r²SCAN predicts that Cu2Ir2RuAgNb2 (Pmmm, #47) (2/2 superlattice) has a mean bond length at the Ag site for 12-fold coordination of 2.751 Å.
r²SCAN gives Sn4AgCuZrHf (Pmm2, #25) (1/1 superlattice) a mean bond length at the Ag site for 12-fold coordination of 2.973 Å.